Calculated properties

In$_{2}$Pd, (010) thin film, film thickness ca. 7 Å, Miller indices {100} in the underlying tetragonal lattice, Au substitution at the outermost In positions by DFT-PBEsol => average distance from each atom to its closest neighbor 2.726 Å, thickness d from the bottommost to the topmost atom 4.782 Å, d$_{NN}$ between a substituted site and the rest of the film 2.709 Å
(001) Ruddlesden-Popper Ba$_{2}$O$_{4}$Ru surface, 6.8 Å slab by DFT-PBE => average distance from each atom to its closest neighbor 2.249 Å, vertical distance between the film's topmost and bottommost nuclei 4.112 Å, shortest nearest-neighbor distance 2.008 Å
sinoite (disilicon dinitride oxide), (010) surface, 5.5 Å slab by DFT-PBEsol => average distance from each atom to its closest neighbor 1.636 Å, vertical distance between the film's topmost and bottommost nuclei 4.239 Å, shortest nearest-neighbor distance 1.613 Å
HfS$_{4}$Zr (C2/m, no. 12), freestanding sheet, 1-layer slab by PBE+D3(BJ) => average distance from each atom to its closest neighbor 2.544 Å, thickness d from the bottommost to the topmost atom 2.919 Å, unit-cell edge length a 3.629 Å, lattice constant b 6.283 Å
MgCd3SSe3 (R3m), (11-20) surface, 10.6 Å film by DFT-PBEsol => average distance from each atom to its closest neighbor 2.537 Å, vertical distance between the film's topmost and bottommost nuclei 9.065 Å, shortest nearest-neighbor distance 2.455 Å
(11-20) CNNbTa surface (P3m1, no. 156), 4.5 Å slab by DFT-r2SCAN => average distance from each atom to its closest neighbor 2.037 Å, vertical distance between the film's topmost and bottommost nuclei 2.947 Å, shortest nearest-neighbor distance 1.993 Å
Zr2TiN3 (I4/mmm), (110) surface, 6.8 Å film by DFT-PBE => average distance from each atom to its closest neighbor 2.156 Å, vertical distance between the film's topmost and bottommost nuclei 4.701 Å, shortest nearest-neighbor distance 2.005 Å
HgZnSSe (R3m), (11-20) surface, 6.1 Å film by DFT-PBEsol => average distance from each atom to its closest neighbor 2.358 Å, vertical distance between the film's topmost and bottommost nuclei 4.465 Å, shortest nearest-neighbor distance 2.251 Å
BiS$_{3}$Sb (Pnma, no. 62), freestanding sheet, N = 2 layers by PBE+D3(BJ) => average distance from each atom to its closest neighbor 2.585 Å, thickness d from the bottommost to the topmost atom 10.51 Å, avg. interlayer spacing 5.636 Å
(11-20) copper chromium disulfide surface (R3m, no. 160), 7.0 Å slab by DFT-PBE => average distance from each atom to its closest neighbor 2.261 Å, vertical distance between the film's topmost and bottommost nuclei 5.528 Å, shortest nearest-neighbor distance 2.205 Å
(001) Co$_{2}$GeSi surface (P2$_{1}$, no. 4), 9.0 Å slab by DFT-PBEsol => average distance from each atom to its closest neighbor 2.278 Å, vertical distance between the film's topmost and bottommost nuclei 8.313 Å, shortest nearest-neighbor distance 2.206 Å
(010) double perovskite La$_{2}$MgO$_{6}$Ti surface, 11.1 Å slab by DFT-PBEsol => average distance from each atom to its closest neighbor 2.024 Å, vertical distance between the film's topmost and bottommost nuclei 10.25 Å, shortest nearest-neighbor distance 1.827 Å
(100) GeNi$_{2}$Si surface (Pmn2$_{1}$, no. 31), 5.0 Å slab by DFT-PBEsol => average distance from each atom to its closest neighbor 2.269 Å, vertical distance between the film's topmost and bottommost nuclei 3.348 Å, shortest nearest-neighbor distance 2.229 Å
(010) HfSi$_{4}$Ti surface (Amm2, no. 38), 3.6 Å slab by DFT-PBE => average distance from each atom to its closest neighbor 2.435 Å, vertical distance between the film's topmost and bottommost nuclei 4.667 Å, shortest nearest-neighbor distance 2.345 Å
(100) Cu$_{2}$O$_{3}$Sr surface (Cmmm, no. 65), 8.0 Å slab by DFT-PBE => average distance from each atom to its closest neighbor 2.000 Å, vertical distance between the film's topmost and bottommost nuclei 6.189 Å, shortest nearest-neighbor distance 1.881 Å
(11-20) ClFTi surface (P6$_{3}$/mmc, no. 194), 8.1 Å slab by DFT (LDA) => average distance from each atom to its closest neighbor 2.130 Å, vertical distance between the film's topmost and bottommost nuclei 7.814 Å, shortest nearest-neighbor distance 2.008 Å
(010) Si$_{4}$TiZr surface (Amm2, no. 38), 3.6 Å slab by DFT-PBEsol => average distance from each atom to its closest neighbor 2.440 Å, vertical distance between the film's topmost and bottommost nuclei 2.740 Å, shortest nearest-neighbor distance 2.363 Å
beta-Si3N4 (P63/m), (0001) surface, 5.8 Å film by DFT-PBEsol => average distance from each atom to its closest neighbor 1.664 Å, vertical distance between the film's topmost and bottommost nuclei 4.838 Å, shortest nearest-neighbor distance 1.613 Å
Ni (Fm-3m), (111) surface, 4.1 Å film by DFT-PBE => average distance from each atom to its closest neighbor 2.442 Å, vertical distance between the film's topmost and bottommost nuclei 1.976 Å, shortest nearest-neighbor distance 2.442 Å
S$_{2}$Te$_{4}$Zr$_{3}$, freestanding sheet by DFT-PBEsol => average distance from each atom to its closest neighbor 2.685 Å, thickness d from the bottommost to the topmost atom 3.687 Å, unit-cell edge length a 6.592 Å, lattice constant b 11.38 Å, mean nearest-neighbour (NN) distance of tellurium for a coordination number of 3 2.890 Å, mean nearest-neighbour (NN) distance of sulfur for a coordination number of 3 2.528 Å
(0001) dhcp aluminium surface (P6$_{3}$/mmc, no. 194), 6.9 Å slab by DFT-r2SCAN => average distance from each atom to its closest neighbor 2.822 Å, vertical distance between the film's topmost and bottommost nuclei 4.611 Å, shortest nearest-neighbor distance 2.822 Å
(110) AuCo surface (P4/mmm, no. 123), 3.9 Å slab by DFT-PBE => average distance from each atom to its closest neighbor 2.488 Å, vertical distance between the film's topmost and bottommost nuclei 2.272 Å, shortest nearest-neighbor distance 2.351 Å
(100) LaNi$_{2}$Si$_{2}$ surface (I4/mmm, no. 139), 4.1 Å slab by DFT-PBEsol => average distance from each atom to its closest neighbor 2.373 Å, vertical distance between the film's topmost and bottommost nuclei 2.298 Å, shortest nearest-neighbor distance 2.294 Å
PdNiGeSi (Pmn21), (100) surface, 8.4 Å film by DFT-PBE => average distance from each atom to its closest neighbor 2.353 Å, vertical distance between the film's topmost and bottommost nuclei 6.774 Å, shortest nearest-neighbor distance 2.222 Å
(11-20) ClO$_{3}$Rb surface (R3m, no. 160), 9.1 Å slab by DFT-PBE => average distance from each atom to its closest neighbor 1.812 Å, vertical distance between the film's topmost and bottommost nuclei 7.799 Å, shortest nearest-neighbor distance 1.514 Å
(11-20) CrPtTe$_{2}$ surface (P-3m1, no. 164), 8.4 Å slab by DFT-PBEsol => average distance from each atom to its closest neighbor 2.674 Å, vertical distance between the film's topmost and bottommost nuclei 6.518 Å, shortest nearest-neighbor distance 2.635 Å
(010) CHfN$_{2}$Nb$_{2}$ surface (Imm2, no. 44), 6.6 Å slab by DFT-PBEsol => average distance from each atom to its closest neighbor 2.134 Å, vertical distance between the film's topmost and bottommost nuclei 4.632 Å, shortest nearest-neighbor distance 2.027 Å
InAlN2 (R-3m), (11-20) surface, 9.2 Å film by DFT-PBEsol => average distance from each atom to its closest neighbor 2.024 Å, vertical distance between the film's topmost and bottommost nuclei 8.042 Å, shortest nearest-neighbor distance 1.906 Å
(11-20) CdPbSnTe$_{3}$ surface (P3m1, no. 156), 8.8 Å slab by DFT-r2SCAN => average distance from each atom to its closest neighbor 2.922 Å, vertical distance between the film's topmost and bottommost nuclei 7.576 Å, shortest nearest-neighbor distance 2.821 Å
(10-11) trigonal tellurium surface (P3$_{2}$21, no. 154), 5.3 Å slab by DFT-PBEsol => average distance from each atom to its closest neighbor 2.775 Å, vertical distance between the film's topmost and bottommost nuclei 3.704 Å, shortest nearest-neighbor distance 2.706 Å
(001) beta-zirconium monosilicide surface, 9.4 Å slab by DFT-PBE => average distance from each atom to its closest neighbor 2.575 Å, vertical distance between the film's topmost and bottommost nuclei 7.702 Å, shortest nearest-neighbor distance 2.430 Å
(11-20) gallium sesquisulfide surface (R-3, no. 148), 9.3 Å slab by DFT-r2SCAN (remark: doubtful: the cells may differ in a second way, such as a distortion that only some of them made, so their differences needn't come from the stated change) => average distance from each atom to its closest neighbor 2.278 Å, vertical distance between the film's topmost and bottommost nuclei 8.907 Å, shortest nearest-neighbor distance 2.199 Å